DFT results

1. a-HfO2-coated a-SiO2, Hf atom (bonded to 6 O at 1.97 to 2.73 Å; 2.1 Å from the defect's centre; 4.8 Å into the amorphous HfO2 from the other interface) at an O vacancy (charge +1; spin moment 1 μB; 5.5 Å into the amorphous HfO2 from the interface) in a stack: r2SCAN ΔSCF on HSE06 geometries (remark: atoms' shifts narrowly missed their lab check; one small model of the interface; the mean of any spin-split line; the frozen core made Hf's shifts 21% too large in test molecules) core-level Hf 4f binding-energy shift (relative to the same atom without the defect) -0.22 eV